Computed values

r²SCAN molecular dynamics predicts that a knocked-on oxygen atom in HfO$_2$ (hafnium oxide) (monoclinic baddeleyite lattice (a < b < c, β = 99°), single 22.6 eV recoil of an atom with 3-fold Hf coordination, simulation box of 192 atoms at 0 K, initial velocity roughly 3° from [010] and 40° from the vector to a bonded neighbor, along a line passing 1.2 Å from the O atom 2.5 Å in front) has an E$_{pot}$(t = 314.28 fs) − E$_{pot}$(perfect crystal) of 10.95 eV, an E$_{pot}$(t = 468.03 fs) − E$_{pot}$(perfect crystal) of 9.36 eV and an E$_{pot}$(t = 704.27 fs) − E$_{pot}$(perfect crystal) of 7.55 eV.
r²SCAN on HSE06 geometries gives a sodium interstitial complexed with sulfur on the oxygen site in quartz (SiO$_2$) [P3$_2$21, trigonal] (charge 0, spin 1/2, about C1 symmetry, nucleus: O with 2 Si at 1.61 Å, 3.63 Å from the atom with the most spin) a ¹⁷O quadrupolar coupling constant C$_Q$ of -5.11 MHz and a N↑ − N↓ in the atom's Voronoi cell of 0.024 electrons.